Simulation summary

compound & space group & system & theory & remark & result \\
\hline
ZnInGaO4 & R3m & Ge on Ga's site, ordered model, charge +1, no free-carrier scattering, 1e20 defects/cm³ & r²SCAN + T-matrix and Boltzmann transport & this method missed its lab check on dopants that give free carriers; the defect's scattering is probably a little low; the real, disordered material conducts heat much less well & average rate of phonon scattering by defects at 0.5 THz from bond-stiffness changes alone 0.0020 ns⁻¹; average rate of phonon scattering by defects at 1 THz from bond-stiffness changes alone 0.029 ns⁻¹; average rate of phonon scattering by defects at 1.5 THz from bond-stiffness changes alone 0.13 ns⁻¹; average rate of phonon scattering by defects at 2 THz from bond-stiffness changes alone 0.47 ns⁻¹; average rate of phonon scattering by defects at 3 THz from bond-stiffness changes alone 14 ns⁻¹; average rate of phonon scattering by defects at 4 THz from bond-stiffness changes alone 6.8 ns⁻¹ \\
gas-phase reaction SiMe3(CH2Ph) → SiMe3 + CH2Ph & - & - & a collision-limit estimate on r²SCAN-D4//PBE0-D3(BJ) & not checked against measurements & log10 of an upper bound on the high-pressure rate constant in s⁻¹ at 200 °C -13.6; log10 of an upper bound on the high-pressure rate constant in s⁻¹ at 300 °C -7.8; log10 of an upper bound on the high-pressure rate constant in s⁻¹ at 400 °C -3.7 \\
rutile TiO$_2$ with 1 Al_Ti and 1 H_i per 8-f.u. cell & - & lowest arrangement found, (110) film clamped to the lattice of MoO2, space group P1, the ideal rutile cell's axes a ≤ b & r²SCAN+rVV10 & not checked against measurements & a 4.682 Å; b lattice parameter 4.797 Å; unit cell parameter c 2.781 Å; cell volume divided by the number of formula units 31.21 Å³; greatest deviation of any interaxial angle from 90° 1.8 deg \\
CoSi2 & - & open step along [11-2] on the (111) surface, fluorite structure, unreconstructed, terrace ending in a whole Si-Co-Si layer, one layer high, from the vicinal (153) surface with terraces 5.6 Å wide, second lowest-energy edge termination in PBEsol at midway chemical potentials, whose least coordinated atom is Si with 5 neighbours, stoichiometric & RPBE on rescaled PBEsol geometries & the same calculation in r2SCAN+rVV10 missed its lab check & formation energy per step-edge period 1539 meV; step line energy 233.3 meV/Å \\
bare RuAl(110) & - & surface Ru atom (bonded to 6 Al and 4 Ru, and to Cl and W of the adsorbate; 0.2 Å above the adsorbate-free surface's top heavy atom; one of 2 alike) beside reacted WOCl4 (split into Cl3OW (on Al and Ru) and Cl (on Al and Ru)), coverage 1.00 per nm² & r²SCAN on r²SCAN+rVV10 geometries & other products may be lower & ground-state q$_{Bader}$(Ru) -1.43 e; Q$_{Bader}$ of Ru (final state, incl. core-hole charge) -1.34 e \\
a-Si:H with C_H = 10 at.% (simulation cell: H$_{12}$Si$_{108}$) & - & one H2 molecule, at one cell's bottleneck, in a ring of 7 Si atoms, centred 1.97 Å from the nearest atom of the undisturbed glass, closest contact H to Si 1.94 Å, at the transition state & r²SCAN+rVV10 & a learned potential made the glass; for the intact gas, which may also react with the glass & net Bader charge on the molecule -0.17 e; bond distance within the molecule 0.781 Å; greatest distance moved by any atom of the glass 0.17 Å; glass strain energy 0.20 eV \\
a-In–Ga–Zn–O with cation ratio In:Ga:Zn = 2:1:2 & - & O atom (neighbours Zn at 1.99 Å (which has 4 O), In at 2.05 Å (4 O), In at 2.12 Å (5 O), Zn at 2.12 Å (4 O); 3.0 Å from the defect) at an O vacancy (charge 0; the missing O was bonded to 1 In, 1 Ga and 1 Zn; nearest metals Ga at 1.6 Å, Zn at 1.6 Å, In at 2.0 Å, In at 3.5 Å and Ga at 3.6 Å), 1 eV broadening, energy scale calibrated to ZnO's measured peak & r²SCAN with half a core hole & such values missed their lab check; a learned potential made the glass & rising-edge energy at 0.25 Mb in the O K-edge absorption spectrum 530.87 eV; O K-edge XAS centroid (528–548 eV) 538.96 eV; O K-edge XAS peak position (1st of 3 peaks) 534.0 eV; position of the 2nd of 3 oxygen K-edge absorption peaks 540.3 eV; energy of the 3rd of 3 absorption maxima at the oxygen K edge 542.3 eV \\
a-In–Ga–Zn–O with cation ratio In:Ga:Zn = 2:1:1 & - & O atom (bonded to 4 In; to 3 In without the defect; 3.02 Å from the defect) at an O vacancy (charge 0; the missing O was bonded to 2 In and 1 Ga; nearest metals In at 1.6 Å, In at 1.8 Å, In at 2.7 Å, Ga at 2.8 Å and Ga at 3.4 Å) & LAK on r²SCAN geometries & such values missed their lab check; a learned potential made the glass; the sign means little, as η is near 1 & ¹⁷O C_Q -1.64 MHz \\